## AlIn2N4Sc [Cmmm]
PBEsol results
enthalpy of formation: -0.62 eV/atom

## BCY10 [C2/m]
HSE12s results
calculated bandgap energy: 0.00 eV